Computed values

| Formula | Symmetry | System | Theory | Result |
|---|---|---|---|---|
| ZrTaMn | Imma | -2% biaxial strain in the (010) plane | DFT (PBE) | mean atomic volume 17 Å3/atom |
| Heusler MnNi<sub>2</sub>Al | - | uniaxially strained by -1.5% along [001] | SevenNet-0 (machine-learned potential) | mean atomic volume 12 Å3/atom |
| hafnium nitride bromide | - | isolated sheet | DFT (PBE) | IP 6.1 eV |
| CoCu | P-6m2 | -0.8% biaxial strain in the (10-10) plane | CHGNet 0.3.0 (machine-learned potential) | strain energy E<sub>s</sub> 0.963 meV per atom; direction-averaged in-plane stress σ<sub>ip</sub> (positive for tension) -1.649 GPa |